DFT results

DFT (r2SCAN) run on zinc oxide (ZnO), Au diffusing interstitially, +1 charge state (remark: this method missed its lab check) finished: migration energy for three-dimensional diffusion = 1.05 eV